Q: What does HSE06 on r2SCAN geometries give for N on Si's site at the C core of the Frank partial of vacancy type in carborundum (SiC) [P6_3mc] (4H polytype, b = 1/4[0001], line direction ⟨11-20⟩, fault plane (0001), lowest-energy core found, one defect every 12.3 Å along the line) (remark: the same calculation in r2SCAN missed its lab check in Si; the clean core has a lower form, which was corrected for)?
A: The defect–dislocation interaction energy at defect charge q = +1, with attraction counted as positive is 3.81 eV, the defect–dislocation interaction energy at defect charge q = 0, with attraction counted as positive is 4.03 eV and the defect–dislocation interaction energy at defect charge q = -1, with attraction counted as positive is 3.82 eV.